Compound	Symmetry	Functional	Atomic volume [Å³/atom]
orthorhombic BaBiO2F	Pmma	r2SCANh	20.7